Simulation summary

crystal & space group & method & shear modulus [GPa] & Young's modulus [GPa] & Poisson ratio & density [g/cm³] & hydrostatic bulk modulus [GPa] & universal anisotropy index \\
\hline
ZrCu$_{7}$Ga$_{5}$ & Imm2, #44 & DFT (r2SCAN) & 74.7 & 190 & 0.27 & 8.31 & 137 & 0.12 \\
Ti3Zn4Ga2 & C2/m & DFT (r2SCAN) & 87.1 & 211 & 0.21 & 6.70 & 122 & 0.05 \\
CuAl$_{5}$Se$_{8}$ & C2, #5 & DFT (r2SCAN) & 27.2 & 68.1 & 0.25 & 4.12 & 45.4 & 0.84 \\
Mg$_{13}$Mn & C2/m, #12 & DFT (r2SCAN) & 20.1 & 51.5 & 0.28 & 1.98 & 39.5 & 0.26 \\